With r2SCAN on HSE06 geometries, we obtain for the Sc-Li pair ($\mathrm{Sc_{Mg}}$–$\mathrm{Li_{Mg}}$) in rock salt magnesium oxide (charge +1, spin 1/2, about Cs symmetry, nucleus: Sc with 6 O at 2.06 to 2.13 Å, part of the defect, 3.6 Å from the atom with the most spin) (remark: not checked against measurements; HSE06, which gave the structure, may spread the hole too far) a C$_{Q}$(⁴⁵Sc) of 2.94 MHz.

With DD-PBE0 on HSE06 geometries, we obtain for the Sc-C pair ($\mathrm{Sc_{Si}}$–$\mathrm{C_{Si}}$) in 4H-silicon carbide (4H polytype, charge 0, spin 1/2, on the hexagonal site of Si and the quasi-cubic site of Si, about Cs symmetry, nucleus: Sc with 4 C at 2.10 to 2.23 Å, part of the defect, 3.0 Å from the atom with the most spin) (remark: not checked against measurements; the sign means little, as η is near 1) a C$_{Q}$(⁴⁵Sc) of 10.9 MHz.

Calculations on Sc on Hf's site next to Y on Hf's site in HfZrO4 (space group Pc) (polar orthorhombic phase, Hf and Zr in alternate (001) planes, charge -1, spin 1/2, about C1 symmetry, nucleus: Sc with 7 O at 2.05 to 2.32 Å, part of the defect, 2.05 Å from the atom with the most spin) with DFT-HSE06 (remark: not checked against measurements; this charge is never the stable one) yield a C$_{Q}$(⁴⁵Sc) of 17.7 MHz and an EFG asymmetry (V$_{xx}$ − V$_{yy}$)/V$_{zz}$ of 0.71.

With PBEsol on HSE06 geometries, we obtain for N on O's site next to Sc on Hf's site in monoclinic HfO2 (space group P21/c) (charge +1, spin 1/2, on the O site with 3 Hf at a mean 2.08 Å, about C1 symmetry, nucleus: Sc with 6 O at 2.05 to 2.26 Å and 1 N at 2.13 Å, part of the defect, 2.13 Å from the atom with the most spin) (remark: not checked against measurements) a C$_{Q}$(⁴⁵Sc) of 21.7 MHz.

With r2SCAN on HSE06 geometries, we obtain for Cd on Ga's site next to Sc on Ga's site in wurtzite GaN (space group P63mc) (charge 0, spin 1/2, about Cs symmetry, nucleus: Sc with 4 N at 2.04 to 2.07 Å, part of the defect, 5.2 Å from the atom with the most spin) (remark: not checked against measurements) a C$_{Q}$(⁴⁵Sc) of -8.81 MHz.